| compound | space group | case | functional | effective mass of electrons [m_e] |
|---|---|---|---|---|
| MgZn<sub>3</sub>O<sub>4</sub> | R3m | -1.5% biaxial strain in the (10-10) plane, other dimensions held | DFT (PBE) | 0.19 |